Simulation summary

Heusler ScNi₂Sn, (110) surface, terminated by ScNi₂Sn over ScNi₂Sn by r2SCAN meta-GGA -> electron work function 3.91 eV
monoclinic La₄IrPtAu₂ (space group No. 10), (111) surface, terminated by La₄IrPtAu₂ over La₄IrPtAu₂ by r2SCAN meta-GGA -> electron work function 3.13 eV
Sc3Bi2Te (space group C2/m), (131) surface, ending in Sc3Bi2Te over Sc3Bi2Te by r²SCAN+rVV10 -> electron work function 3.71 eV
Nb6O (space group C2/m), (110) surface, ending in half a plane of Nb over Nb and Nb by r2SCAN meta-GGA -> electron work function 3.73 eV
rhombohedral Mg₁₃Ir₃ (space group No. 167), (10-11) surface, terminated by half a plane of Mg over Mg, Mg₂Ir, Mg, 2 Mg, Mg, Ir, 3 Mg, Ir, Mg and 2 Mg by r2SCAN meta-GGA -> electron work function 3.48 eV
hexagonal Sc₅Si₃ (space group No. 193), (10-11) surface, terminated by Si over Sc by r2SCAN meta-GGA -> electron work function 3.40 eV
tetragonal LaCo₂As₂ (space group No. 139), (001) surface, terminated by As over 2 Co by r2SCAN meta-GGA -> electron work function 4.91 eV
cubic Ca₃Ir₄Si₄ (space group No. 217), (211) surface, terminated by IrSi (out of CaIrSi) over 2 Ir by r2SCAN meta-GGA -> electron work function 4.28 eV